tungsten diselenide, Se primary knock-on atom (PKA), 2H polytype, bonded to 3 W, 150-atom cell at 0 K, at r2SCAN+rVV10's lattice, kicked along [0.7 0.3 -1 0.48], 31° from pointing at a bonded neighbour, on a line that passes 0.9 Å from the Se atom 4.6 Å ahead, one trajectory after a recoil of 67.5 eV; r²SCAN molecular dynamics; kinetic energy of the primary knock-on atom at 61.02 fs 9.19 eV; kinetic energy of the primary knock-on atom at 93.95 fs 5.47 eV; kinetic energy of the primary knock-on atom at 140.2 fs 0.36 eV; kinetic energy of the primary knock-on atom at 206.88 fs 1.80 eV; kinetic energy of the primary knock-on atom at 308.22 fs 0.58 eV; kinetic energy of the primary knock-on atom at 463.01 fs 0.79 eV